HSE06-D3(BJ)//r2SCAN+rVV10 with a ωB97M-V cluster correction run on amorphous SiO2 surface with 1.4 free OH/nm², etch step (*O)3Si(OH) + HF(g) → (*O)3SiF + H2O(g) (HF replacing OH), initial coordination shell of the reacting Si: 4 O at 1.62, 1.63, 1.65 and 1.66 Å, scissile bond 1.62 Å, supercell area 1.45 nm² (remark: r2SCAN+rVV10 missed its lab check on barriers; one patch of a glass that a learned potential made; one site of one small amorphous model; the surface is metastable, as it has a lower form) finished: activation energy from the adsorbed state = 1.02 eV, ΔE_TS vs. isolated reactants = 0.62 eV, reverse activation energy relative to the adsorbed products = 1.06 eV
HSE06-D3(BJ)//r2SCAN+rVV10 with a ωB97M-V cluster correction run on Cl-covered Si(001)-2×1 with rebonded SB steps, reaction Ge2H6(g) + Cl* → GeH3* + GeH3Cl(g) (exchange with a surface group; the two bonds swap partners) at a surface Si atom that is rebonded to a step, 4.73 nm² cell (remark: not checked against measurements) finished: activation energy from the adsorbed state = 2.32 eV, energy of the transition state above the separated reactants = 1.92 eV, maximum uphill energy along the full pathway through desorption, from any state to any later one = 2.32 eV